First-principles data

amorphous SiO₂ with a surface OH density of 4.1 nm⁻², surface O atom (bonded to Si, and to Hf of the adsorbate; 0.1 Å below the adsorbate-free surface's top heavy atom) beside the adsorbed product of the step O-H* + O-Hf(OMe)3* → (O)2Hf(OMe)2* + MeOH (earlier: Hf(OMe)4 monomer binds at O-H and loses OMe as MeOH), θ = 0.69 nm⁻² by r2SCAN+rVV10 (remark: one small patch, and a learned potential made the glass; the surface is metastable, as it has a lower form; the product may have lower forms) -> bond length O-Si 1.59 Å, bond length O-Hf (to the adsorbate) 1.97 Å